{"formula": "Pd₂Rb₄As₃P", "sg": "No. 6", "xc": "HSE06", "remark": "doubtful: it includes the strain energy of another functional's geometry", "energy of mixing from Rb2PdP2 and Rb2PdAs2 in the Cmcm structure [meV/atom]": 3.495}